DFT results

TlAgZnF$_{6}$ (No. 163); r2SCAN; E_above_hull 44 meV per atom; cohesive energy 3.28 eV/atom; calculated density 6.08 g/cc; formation energy with SOC -1.968 eV/atom
KAgCoCl5 (C2/c); r2SCAN+U+rVV10; E(VB) − E(VB−1) in the spin channel of the valence-band maximum 0.00 eV
Rh$_{3}$Sn$_{2}$Ge (No. 63); r2SCAN; single-crystal elastic constant C44 98.5 GPa; single-crystal elastic constant C55 88.6 GPa; single-crystal elastic constant C66 16.5 GPa
HfCo$_{6}$As$_{4}$ (No. 187); r2SCAN; g(E$_{F}$) 0.32 per eV per atom
Bi$_{2}$Cu(SeO$_{3}$)$_{4}$ (No. 14); r2SCAN; shear modulus 17.4 GPa; E 44.9 GPa; Poisson's ratio ν 0.29; calculated density 5.66 g/cc; bulk modulus B 33.9 GPa; universal anisotropy index A^U 1.7
Ta$_{3}$Nb$_{3}$Pt$_{2}$ (No. 155); r2SCAN; shear modulus 99.9 GPa; E 262 GPa; Poisson's ratio ν 0.31; calculated density 14.6 g/cc; bulk modulus B 227 GPa; universal anisotropy index A^U 0.66
NbIrPd (No. 63); r2SCAN; bare intraband plasma frequency ħω_p 4.45 eV; lowest of the three principal unscreened plasma energies 2.86 eV; ħω of the lowest plasmon 13.10 eV; solar absorptance of an opaque sample 41 %; visible light transmission (VLT) through a 10 nm film 14 %; hyperbolic spectral bandwidth Δ(ħω) 0.00 eV
Ti$_{4}$CrPd$_{3}$ (No. 123); r2SCAN; Re(ε) at 633 nm -3.1; ε$_{2}$ at 633 nm 18
GdGaGe$_{2}$O$_{7}$ (No. 14); r2SCAN; average net Bader charge per Gd atom 2.27 e; average net Bader charge per Ga atom 2.03 e; average net Bader charge per Ge atom 2.48 e; average net Bader charge per O atom -1.32 e
Ca$_{3}$AgAu$_{2}$In$_{3}$ (No. 189); r2SCAN; DOS at E$_{F}$ with SOC 0.47 per eV per atom
La$_{3}$Rh$_{4}$Ge$_{4}$ (No. 217); r2SCAN; volume magnetization μ$_{0M}$ 0.049 T; spin polarization ratio at the Fermi level 62 %
HgCd$_{2}$O$_{3}$ (No. 166); r2SCAN shifted to the HSE06 gap; n(0) 2.29; electronic dielectric constant 5.26; index of refraction at 589 nm 2.40; optical birefringence (λ → ∞) 0.240; optical anisotropy Δn (589 nm) 0.327; direct optical absorption onset E$_{onset}$ at 1 μm⁻¹ 1.53 eV
Y2Ru5AlSi2 (P4/mbm); r2SCAN; principal EFG component V$_{zz}$ at the Y site 10.8 ×10²¹ V/m²; EFG asymmetry parameter η at the Y site 0.65; principal EFG component V$_{zz}$ at the Al site 1.07 ×10²¹ V/m²; EFG asymmetry parameter η at the Al site 0.00; absolute value of eQV_zz/h at the aluminum nucleus 3.80 MHz; highest zero-field quadrupole resonance frequency of the Al nuclei 1.14 MHz
Zr$_{4}$Pt$_{2}$In$_{5}$ (No. 10); r2SCAN; K$_{0}$ 99 GPa
MnPd2Au3 (Fddd); r2SCAN; average volume per atom 16.2 Å³/atom
Mg$_{14}$GaSi (No. 187); r2SCAN; maximum ρλ over the transport axes 15.2 ×10⁻¹⁶ Ω m²